Simulation summary

Calculations on a Ga atom (bonded to 4 O at 1.83 to 1.90 Å) in low-density amorphous structure of InGaZnO₄ at 5.24 grams per cubic centimetre (defect-free, melt-quenched sample 8) with LAK on r2SCAN geometries (remark: such values missed their lab check; a learned potential made the glass; the sign means little, as η is near 1) yield a ⁷¹Ga C_Q of -13.9 MHz.